Within mBJ, TlSbTi2O6 (Amm2) (remark: doubtful) is found to have a directionally averaged hole effective mass (harmonic mean) of 0.759 m0. Mo2 Nb3 W2 (Fmm2, no. 42) (biaxially strained by +2.25% in the (001) plane, cell otherwise fixed) was studied in r²SCAN, where its mean NN distance equals 2.769 angstrom, its shortest Nb nearest-neighbour distance equals 2.800 angstrom and its maximum first-shell bond length around niobium equals 3.378 angstrom. C1 Pb3 (P4̄m2, no. 115) (biaxial ε_∥ = +1%, (001) plane) was studied in PBE, where its V/N equals 29.3 Å3/atom. CaSc2Sn2 (P4mm) was studied in HSE06 (remark: doubtful: the step to a band edge, which was taken from another method's bands, may not hold here), where its calculated min. direct gap equals 0.598 eV. Mo1 S8 Ti1 W2 (P3m1, no. 156) (-1.5% [112̄0] uniaxial strain) was studied in optB88-vdW (remark: doubtful: the average over energy may be far from the value at the Fermi level itself, and can even change the other way), where its density of states within about 0.4 eV of the Fermi energy equals 0.137 states/eV per atom. Within rSCAN, Cu2 Mg1 Se2 (P4̄m2, no. 115) (-0.5% [100] uniaxial strain) is found to have a V/N of 19.5 Å3/atom. Cd3 Pb2 Se4 Te1 (Cm, no. 8) was studied in PET-OMat-S (machine-learned potential), where its V/N equals 34.8 Å3/atom. In the lab, O2 Si1 (amorphous) shows an electron mass of 0.5 m_e (film, tunnelling effective mass, thermally grown thin oxide, Fowler-Nordheim tunnelling). O2 Si1 (C2, no. 5) (-3% [010] uniaxial strain) was studied in PBE+D3(BJ), where its electron effective mass m* equals 0.58 m0. C2 Hf1 Si1 (P3m1, no. 156) was studied in HSEsol, where its calculated band-gap energy equals 1.51 eV. Within r2SCAN+rVV10, Cd1 Ge2 O7 Sn1 (C2, no. 5) (biaxial ε_∥ = -0.8%, (001) plane) is found to have a directionally averaged hole effective mass (harmonic mean) of 2.281 m0, an elastic strain energy of 1.078 meV atom⁻¹ and an average in-plane stress (tensile positive) of -1.400 GPa. Within PBE, ordered Ge₀.₇₅Sn₀.₂₅ (P6̄m2, no. 187) is found to have a polycrystalline shear modulus in the Voigt-Reuss-Hill approximation of 34.22 GPa, an aggregate Young's modulus Y (VRH) of 83.78 GPa, an elastic stiffness coefficient c11 of 98.30 GPa, an elastic stiffness coefficient c12 of 31.04 GPa, an elastic stiffness coefficient c13 of 20.36 GPa and an elastic stiffness coefficient c33 of 115.5 GPa. Hf2 In1 Zr3 (P6̄m2, no. 187) was studied in PBEsol, where its calculated density equals 9.285 g/cc, its mean NN distance equals 3.105 angstrom, its lattice parameter a equals 3.190 angstrom, its lattice parameter c equals 15.12 angstrom and its average distance from the In site to its 12 nearest neighbors equals 3.168 angstrom. ordered Al₀.₇₅In₀.₂₅P (P4̄3m, no. 215) (biaxial ε_∥ = +1%, (001) plane) was studied in LDA, where its directionally averaged hole effective mass (harmonic mean) equals 0.358 m0, its elastic strain energy equals 1.517 meV atom⁻¹ and its average in-plane stress (tensile positive) equals 1.157 GPa. Ag1 Ga1 S1 Se1 (P3m1, no. 156) (keeping the InGaSSe lattice) was studied in r2SCAN+rVV10, where its density of states within about 0.2 eV of the Fermi energy equals 0.376 states/eV per atom. In experiments on O1 Sn1 (P4/nmm), the band gap is 0.7 eV (indirect, optical absorption). O1 Sn1 (Pmn2₁, no. 31) was studied in PBE0, where its calculated band-gap energy equals 2.83 eV. ordered W₀.₂₅Mo₀.₇₅S₀.₅Te₁.₅ (Imm2, no. 44) (-2.25% [100] uniaxial strain) was studied in rev-vdW-DF2, where its elastic strain energy equals 5.727 meV atom⁻¹ and its uniaxial stress (tension positive) equals -3.471 GPa.